Simulation summary

When tetragonal Hf4MoWPb2 (P4/mmm) ((100) biaxial strain, ε = +2%) is calculated with WC, the density of states within about 0.2 eV of the Fermi energy is 0.524 states/eV per atom.

We ran r2SCAN-L on tetragonal Ag2CuInS4 (I-42m) (ε_biax = +1.6% in the (001) plane, all other strains zero) (remark: doubtful: the average over energy may be far from the value at the Fermi level itself, and can even change the other way) and found that its density of states within about 0.2 eV of the Fermi energy is 0.771 states/eV per atom.

We ran optB88-vdW on tetragonal Sr2Pt3ZnGe4 (P-4m2) and found that its density of states within about 0.2 eV of the Fermi energy is 0.466 states/eV per atom.

When hexagonal V5Ge (P-62m) is calculated with DFT-PBEsol, the density of states within about 0.2 eV of the Fermi energy is 1.135 states/eV per atom.

We ran DFT-PBEsol on tetragonal Ta3W4 (I4/mmm) and found that its density of states within about 0.2 eV of the Fermi energy is 0.583 states/eV per atom, its isotropic shear modulus μ (Hill approximation) is 104.2 GPa, its VRH Young's modulus is 277.3 GPa, its elastic tensor component C11 is 435.9 GPa, its elastic tensor component C12 is 193.6 GPa and its elastic tensor component C13 is 189.4 GPa.

We ran DFT-PBEsol on cubic Y2AuMg (Fm-3m) ((111) biaxial strain, ε = -1%) and found that its density of states within about 0.2 eV of the Fermi energy is 0.867 states/eV per atom, its mean Fermi speed is 3.276 10⁵ m/s, its E_strain is 1.618 meV per atom and its mean biaxial stress (tension positive) is -1.179 GPa.

We ran DFT-PBEsol on tetragonal Nb2MnFeIr2Al2 (P-4m2) (ε_biax = +1.5% in the (001) plane, all other strains zero) and found that its density of states within about 0.2 eV of the Fermi energy is 0.278 states/eV per atom, its near-E_F spin polarization is 67.30 %, its max. atomic spin moment m_s is 1.323 μB, its E_strain is 9.207 meV per atom and its mean biaxial stress (tension positive) is 7.294 GPa.

We ran DFT-HSE06 on cubic Pt7Al (Fm-3m) and found that its density of states within about 0.2 eV of the Fermi energy is 1.072 states/eV per atom.

When rock-salt NbC (Fm-3m) is calculated with DFT-PBEsol, the density of states within about 0.2 eV of the Fermi energy is 0.359 states/eV per atom, the mean Fermi speed is 8.190 10⁵ m/s, the isotropic shear modulus μ (Hill approximation) is 212.9 GPa, the VRH Young's modulus is 523.3 GPa, the elastic tensor component C11 is 716.8 GPa and the elastic tensor component C12 is 124.2 GPa. Experiment gives it a shear modulus of 188 GPa (B1, 300 K), a Young's modulus of 580 GPa, a C11 of 620 GPa (rock salt, single crystal) and a C12 of 200 GPa (rock salt, single crystal).

When TaWCo3Ni3 (Amm2) is calculated with rMS-RPBEl, the density of states within about 0.2 eV of the Fermi energy is 0.532 states/eV per atom.

We ran HSE12s on rock-salt ScP (Fm-3m) and found that its density of states within about 0.2 eV of the Fermi energy is 0.077 states/eV per atom.

We ran DFT-PBEsol on a two-dimensional crystal of ZnIn2Se4 (in the ZnIn2S4 lattice) and found that its density of states within about 0.2 eV of the Fermi energy is 0.194 states/eV per atom.

When orthorhombic MoCo7 (Pmmm) (in the FeCo7 lattice) is calculated with DFT-PBEsol, the density of states within about 0.2 eV of the Fermi energy is 1.278 states/eV per atom, the near-E_F spin polarization is -36.49 % and the max. atomic spin moment m_s is 1.522 μB.

When orthorhombic TiTaRe3 (Fmm2) is calculated with DFT-r2SCAN, the density of states within about 0.2 eV of the Fermi energy is 0.555 states/eV per atom.

We ran DFT (LDA) on hexagonal Sn2N2Se (P6_3/mmc) and found that its density of states within about 0.2 eV of the Fermi energy is 0.217 states/eV per atom.

We ran GFN1-xTB (tight binding) on tetragonal ZrS (P4/nmm) and found that its density of states within about 0.2 eV of the Fermi energy is 3.742 states/eV per atom and its mean Fermi speed is 0.787 10⁵ m/s.